La₅O₁₀Te₂I₃ (C2/m, no. 12) by DFT (r2SCAN) → electrons per atom (filled shells, Te 5p) 2.0, band centre from the valence band top (filled shells, Te 5p) -4.88 eV, electrons per atom (filled shells, I 5p) 5.4, band centre from the valence band top (filled shells, I 5p) -1.15 eV, electrons per atom (filled shells, O 2p) 4.8, band centre from the valence band top (filled shells, O 2p) -2.66 eV
Y₃BaF₁₁ (Pmma, no. 51) by DFT (r2SCAN) → electrons per atom (filled shells, Ba 5p) 5.9, band centre from the valence band top (filled shells, Ba 5p) -8.65 eV, electrons per atom (filled shells, Y 4d) 0.9, band centre from the valence band top (filled shells, Y 4d) -2.77 eV, electrons per atom (filled shells, F 2p) 5.6, band centre from the valence band top (filled shells, F 2p) -2.04 eV
Ga₄InCu₃La₂ (P-4m2, no. 115) by DFT (r2SCAN) → electrons per atom (filled shells, Ga 4p) 2.3, band centre from the Fermi level (filled shells, Ga 4p) -2.52 eV
SnKRbCl₄ (I4mm, no. 107) by r2SCAN+rVV10 → electrons per atom (filled shells, Rb 4p) 6.0, band centre from the valence band top (filled shells, Rb 4p) -11.67 eV, electrons per atom (filled shells, K 3p) 6.0, band centre from the valence band top (filled shells, K 3p) -14.50 eV, electrons per atom (filled shells, Sn 5s) 1.9, band centre from the valence band top (filled shells, Sn 5s) -5.62 eV